Computed values

| formula | symmetry | method | total magnetic moment per atom [μB per atom] | experiment |
|---|---|---|---|---|
| NbTaTi4 | P-1 | r2SCAN | 0.00 | - |
| CdCoAsO5H | Pnma | r2SCAN+U | 0.00 | - |
| InRu5V4 | P4/mmm | r2SCAN | 0.21 | - |
| MgV4O10·4H2O | P-1 | r2SCAN+U | 0.07 | - |
| Fe2C | P-31m | r2SCAN | 1.32 | Fe2C (χ, C2/c): saturation moment per atom 1.17 μB |
| V2FeB2 | Immm | r2SCAN | 0.39 | - |
| Rb2TaBr6 | Fm-3m | r2SCAN+rVV10 | 0.11 | - |
| ZrTi4Ga2 | Cmmm | r2SCAN | 0.00 | - |
| W4O10(PO4) | P212121 | r2SCAN+U | 0.05 | - |
| VRhPdZn | P4mm | r2SCAN | 0.00 | - |
| PtIrCa | Imma | r2SCAN | 0.04 | - |
| Zn5Pd6Cr | Cmmm | r2SCAN | 0.00 | - |